ReO3Me adsorbed on hydroxylated α-Al2O3(0001), with 15.3 bridging OH per nm², molecular adsorption, coverage 0.73 nm⁻² by RPBE-D3//r2SCAN+rVV10 (remark: not checked against measurements) → adsorption energy (negative if bound) -0.93 eV
reaction NH₃* + O* → NH₂* + OH* on the Al/Rh-terminated RhAl(110) surface by rev-vdW-DF2 (remark: not checked against measurements) → reaction energy (each species adsorbed separately) 0.25 eV
indium zinc oxide (amorphous, 2 In per 1 Zn), O atom (bonded to 3 In and 1 Zn; 3.89 Å from the defect) at interstitial H (charge -1; as a hydroxyl; nearest metals In at 2.3 Å, Zn at 2.3 Å, In at 2.4 Å, In at 2.5 Å and In at 2.9 Å) by LAK on r2SCAN geometries (remark: such values missed their lab check; a learned potential made the glass; it may ionize in a larger cell; metals trap two of the electrons, and in HSE06 such forms are almost never as stable as charge +1; includes a lasting rearrangement of the glass) → quadrupole coupling C_Q of ¹⁷O 2.33 MHz
gaseous RhCp(CO)(PMe3), name: carbonyl(cyclopentadienyl)(trimethylphosphine)rhodium by B2GP-PLYP-D3(BJ)//ωB97X-D3(BJ) (remark: not checked against measurements; the ion is at best metastable; a dipole-bound anion wouldn't show in this basis) → adiabatic electron affinity -0.11 eV
surface-hydroxylated m-ZrO₂(-111) (4.5 OH_br/nm²), C atom (in C2F3O2; bonded to 2 O and C) of reacted CF3COOH (split into C2F3O2 (on Zr) and H (on O)), coverage 0.75 × 10¹⁴ cm⁻² by r2SCAN ΔSCF on r2SCAN+rVV10 geometries (remark: its lab check passed, but had no case like this; other products may be lower; less sure, as electrons probably drifted into a level that the hole pulls down) → core-level C 1s binding energy (from the vacuum level of the adsorbate-free surface, calibrated to one measured line) 293.94 eV
thermal ALD recipe for Rh on Rh(111) (pulse order: Rh(EtCp)(chd), O₃, H₂), doses: 10 Pa for 2 s then 100 Pa for 10 s then 100 Pa for 10 s, with 5 s purges, chd: 1,3-cyclohexadiene by a mean-field microkinetic model on r2SCAN+rVV10//rev-vdW-DF2 (worse than guessing on published processes) (remark: this model missed its lab check; the model has no sink for the precursor's carbon, so any that stays limits growth; the slab's lower magnetic state isn't used; no growth of Rh; that may be false, as this functional puts deposition too far uphill; not yet steady) → net Rh growth per cycle (100 °C) 0.028 atoms/nm²
tungsten silicide (I4/mmm, tetragonal), C11b structure, uniaxial tension along [101], all other stress components relaxed by r2SCAN (remark: this method missed its lab check; in r2SCAN an instability sets in before the peak) → ideal tensile strength (first peak of the true stress) 39.1 GPa, ratio of the ideal strength to the Young's modulus 0.073
gas-phase dissociative electron attachment e⁻ + GaMe3(OMe2) → GaMe2(OMe2) + CH3⁻ by PBE0-D3(BJ)//ωB97X-D3(BJ) (remark: not checked against measurements) → thermochemical threshold energy at 0 K 3.29 eV
a-InGaZnO₄ at a low density of 4.75 g/cm³, O atom (bonded to 2 In and 1 Zn; 3.71 Å from the defect) at interstitial H (charge -1; as a hydroxyl; nearest metals Ga at 2.3 Å, In at 2.6 Å, Zn at 3.0 Å, Ga at 3.1 Å and In at 3.1 Å) by LAK on r2SCAN geometries (remark: such values missed their lab check; a learned potential made the glass; metals trap two of the electrons, and in HSE06 such forms are almost never as stable as charge +1; the sign means little, as η is near 1) → quadrupole coupling C_Q of ¹⁷O -5.12 MHz
gas-phase abstraction CuCl + H → Cu + HCl by ωB97M-V//ωB97X-D3(BJ) (remark: this method missed its lab check on transition metals' reaction enthalpies) → reaction enthalpy at 298 K -60.5 kJ/mol, Gibbs energy of reaction at 100 °C and 1 bar -60.8 kJ/mol, Gibbs energy of reaction at 200 °C and 1 bar -60.7 kJ/mol, Gibbs energy of reaction at 300 °C and 1 bar -60.4 kJ/mol, Gibbs energy of reaction at 400 °C and 1 bar -60.0 kJ/mol
missing O atom near the interface of a HfSiO₄ film on Si(001), bottom Si(001)/a-HfSiO₄ interface #2, 5.7 Å into the a-HfSiO₄, site bonded to 2 Si by TASK (remark: one site in one model; a metastable level in HSE06; not converged with the cell's size; a lower structure may be missing; the same calculation in HSE06 missed its lab check) → transition level above valence band of Si (+2/+1) 0.29 eV
monoclinic HfO2 (P21/c), interstitial H, charge +1 by PBEsol → on-site force constant of H (softest direction) 2.1 eV/Å², on-site force constant of H (intermediate direction) 2.9 eV/Å², on-site force constant of H (stiffest direction) 36.9 eV/Å²
polar orthorhombic (Pca21) ZrO2 with Si on 6.25% of the cation sites, (111) film at -2% biaxial strain, one quasi-random Zr30Si2O64 cell, uniform polarization reversal with oxygen crossing the cation planes, through Pbcm by HSE06 on r2SCAN+rVV10 geometries (remark: not checked against measurements; the polar phase is strongly distorted) → switching barrier 160.9 meV per formula unit
surface reaction SiCl(ads) → Cl(ads) + Si(ads) on Si-terminated t-MoSi₂(112), t = tetragonal by RPBE//rev-vdW-DF2 (remark: not checked against measurements; the surface itself rearranges) → reaction energy (each species adsorbed separately) -0.62 eV
amorphous InGaZnO_x (In/Ga/Zn molar ratio 2/2/1), O atom (bonded to 3 In and 1 Zn at 1.94 to 2.29 Å), sample 1, generated by quenching, no defect introduced by r2SCAN with semicore states (remark: such values missed their lab check; a learned potential made the glass) → quadrupole coupling C_Q of ¹⁷O -2.58 MHz
TiP-type HfAs, crystal structure from r2SCAN by r2SCAN with spin–orbit coupling + Boltzmann transport with a constant mean free path (remark: not checked against measurements) → transverse orbital magnetoresistance Δρ/ρ (averaged over three axes, with field times mean free path at 100 T nm) 3.6 %, transverse orbital magnetoresistance Δρ/ρ (averaged over three axes, with field times mean free path at 1000 T nm) 110 %, longitudinal orbital magnetoresistance Δρ/ρ (averaged over three axes, with field times mean free path at 100 T nm) 1.7 %, longitudinal orbital magnetoresistance Δρ/ρ (averaged over three axes, with field times mean free path at 1000 T nm) 28 %